Task: estimate the HSE06 on r²SCAN geometries result for an In atom (neighbours O at 2.11, 2.11, 2.12 and 2.17 Å; nearest metal Zn at 3.06 Å; 2.14 Å from the defect) at an O vacancy (charge +1; the missing O was bonded to 2 In, 1 Ga and 1 Zn; nearest metals In at 2.1 Å, In at 2.2 Å, Ga at 2.4 Å, Zn at 2.5 Å and In at 3.2 Å) in non-crystalline InGaZnO4 (remark: not checked against measurements; a learned potential made the glass; this method's Ga and In couplings were 30 to 70% too small in two measured radicals; the isotropic part lacks core polarization; this form is never the stable one in HSE06).
Answer: Fermi contact term for ¹¹⁵In 1419 MHz, ¹¹⁵In hyperfine coupling tensor principal component (smallest in magnitude) 1366 MHz, A_mid(¹¹⁵In) (hyperfine principal value of intermediate magnitude) 1370 MHz and A_max(¹¹⁵In) (hyperfine principal value of largest magnitude) 1522 MHz